Crystal, Theory, Remark, Result, measured
InS(010) with a Nb5Te4(110) overlayer, r²SCAN+rVV10 with HSE06 band edges, this method failed a lab check: a barrier's change between two metals on one substrate, Schottky barrier Φn 0.56 eV; Schottky barrier Φp 1.33 eV, -
I-42d ZnSnAs2(110) on R-3 Ba2BiSbO6(11-20), r²SCAN+rVV10, -, ideal work of separation (W_sep) 0.79 J m⁻²; minimum interfacial distance 1.83 Å; interface dipole Δ 0.85 eV, -
V-doped W at 850 K, r2SCAN, -, segregation free energy at grain boundaries (ΔF_seg) -0.044 eV; lowest site segregation energy ΔE_seg -0.051 eV; volume change per solute atom -2.606 Å³, -
TaO2(100) on top of NiB(010), r²SCAN+rVV10, -, ideal work of separation (W_sep) 1.72 J m⁻²; minimum interfacial distance 1.87 Å; work function difference (TaO2 minus NiB) -1.02 eV, -
1L-ZnPS3/1L-PtSSe, HSE06 with r²SCAN's spin-orbit shift, -, computed band gap Eg of PtSSe 2.111 eV; computed band gap Eg of ZnPS3 3.430 eV, -
CaZrO3(001) on top of Ta(110), r²SCAN+rVV10, an idealized interface; this method failed its lab check, inverse interface capacitance 1/Ci (ions relaxed) -0.6 m²/F; added EOT (electronic + ionic response) -0.2 Å, -
BaBiO3(001) with an Ag3Sn(100) overlayer, r²SCAN+rVV10 with HSE06 band edges, this method failed a lab check: a barrier's change between two metals on one substrate, Schottky barrier Φn 0.11 eV; Schottky barrier Φp 0.48 eV, -
"crystalline Ir3W/ZrO2 interface, interfacial oxygen 7 nm⁻²", r2SCAN, a learned potential made the glass; this method failed its lab check, effective work function (EWF) 5.503 eV, -
Cr(100)–ML WSi2N4 interface, r²SCAN+rVV10 with HSE06 band edges, "this method failed a lab check: a barrier's change between two contacts, against spectra", Schottky barrier Φn 0.30 eV; Schottky barrier Φp 2.394 eV, -
Co2B(211) on top of hexagonal MoS2(0001), r²SCAN+rVV10, this method failed a lab check: work of separation, ideal work of separation (W_sep) 0.93 J m⁻², -
WTeSe on Mo0.5W0.5Te2, HSE06 with r²SCAN's spin-orbit shift, -, computed band gap Eg of Mo0.5W0.5Te2 1.286 eV; computed band gap Eg of WTeSe 1.493 eV, -
β-Al0.75In0.5Ga0.75O3/β-Ga2O3 interface (substrate: β-Ga2O3(−201)), a dielectric-dependent hybrid+SOC, -, CBM of β-Ga2O3 relative to β-Al0.75In0.5Ga0.75O3 -0.180 eV; computed band gap Eg of β-Al0.75In0.5Ga0.75O3 4.969 eV; computed band gap Eg of β-Ga2O3 5.050 eV, -
Mo2GaC(0001) on top of Mn3Ga(112), r²SCAN+rVV10, -, ideal work of separation (W_sep) 4.45 J m⁻²; minimum interfacial distance 2.52 Å; work function difference (Mo2GaC minus Mn3Ga) 0.10 eV, -
P-4m2 InGaSb2(100) [zincblende (110)] on F-43m InAs(110), r²SCAN+rVV10, not checked against measurements, VBM of InGaSb2 relative to InAs 0.66 eV; CBM of InGaSb2 relative to InAs 0.48 eV, -
Mo(110) on a Ta2Si(112) substrate, r²SCAN+rVV10, -, separation work 4.63 J m⁻²; work of adhesion (limited to the metal's work of cohesion) 4.63 J m⁻²; equilibrium contact angle 68 deg; film–substrate separation 2.07 Å, -
YbIn(100) on top of GeAsSe(001), r²SCAN+rVV10, -, minimum interfacial distance 2.65 Å; interface dipole Δ -2.02 eV, -
RuO2 on an AlGaN2(10-10) substrate, r2SCAN, -, interface energy per unit area -0.58 J m⁻², -
"crystalline V3Ti/ZrO2 interface, interfacial oxygen 2 nm⁻²", r2SCAN, a learned potential made the glass; this method failed its lab check, effective work function (EWF) 3.857 eV, -
"GaSb(100) grown on AlSb(100), coincidence cell 2", r²SCAN+rVV10 with dielectric-dependent hybrid r²SCAN band edges, -, VBM of GaSb relative to AlSb 0.54 eV, "the interface of GaSb with AlSb: valence band offset 0.4 eV (GaSb's edge is the higher, 300 K)"
BaSnF6(01-12) grown on TeO2(100), r²SCAN+rVV10 with HSE06 band edges, -, VBM of BaSnF6 relative to TeO2 -3.90 eV; CBM of BaSnF6 relative to TeO2 -0.27 eV, -
I-42d MgSiAs2(110) on R-3m RbPrSe2(10-11), r²SCAN+rVV10 with HSE06 band edges, 4f levels left out, VBM of MgSiAs2 relative to RbPrSe2 0.86 eV; CBM of MgSiAs2 relative to RbPrSe2 0.10 eV, -
V on α-Ga2O3(0001), r²SCAN with HSE06 band edges, this method failed its lab check, Schottky barrier Φn -0.08 eV; Schottky barrier Φp 4.71 eV, -
Fddd Sc2S3(001) on R-3m Cs2O(0001), r²SCAN+rVV10, -, ideal work of separation (W_sep) 0.40 J m⁻²; minimum interfacial distance 3.49 Å; interface dipole Δ 2.54 eV, -
WP2(010) on top of SrZn2As2(10-11), r²SCAN+rVV10, -, minimum interfacial distance 2.34 Å; interface dipole Δ 1.33 eV, -